| formula | system | method | remark | ⁶⁹Ga isotropic hyperfine coupling [MHz] | axial hyperfine coupling constant b of ⁶⁹Ga (with A∥ = a + 2b) [MHz] |
|---|---|---|---|---|---|
| α-GaN | Al–F complex (Al(Ga)–F(N)), charge +1, spin 1/2, about Cs symmetry, nucleus: Ga with 4 N at 1.94 to 1.95 Å, 3.13 Å from the atom with the most spin, mean of 2 alike | DD-PBE0 on HSE06 geometries | this charge is never the stable one; the isotropic part lacks core polarization | 55.7 | 2.55 |